Simulation summary

LAK on r²SCAN geometries predicts that an O atom (bonded to 1 In, 1 Ga and 1 Zn; 3.64 Å from the defect) at an O vacancy (charge +2; the missing O was bonded to 2 In and 2 Zn; nearest metals Zn at 2.3 Å, In at 2.5 Å, Zn at 3.1 Å, Ga at 3.3 Å and In at 3.3 Å) in amorphous InGaZnO4 with a low mass density of 5.24 g cm⁻³ (remark: such values missed their lab check; a learned potential made the glass) has a ¹⁷O C_Q of 5.77 MHz.
HSE06 on r²SCAN geometries predicts that an O atom (bonded to 3 In and 1 Ga; 3.21 Å from the defect) at an O vacancy holding one H (charge +1; as H on metal; the missing O was bonded to 3 In; nearest metals In at 2.1 Å, In at 2.2 Å, In at 2.3 Å, In at 3.5 Å and In at 3.8 Å) in amorphous In-Ga-Zn oxide (In:Ga:Zn = 10:1:1) (remark: such values missed their lab check; a learned potential made the glass) has a ¹⁷O C_Q of -2.23 MHz.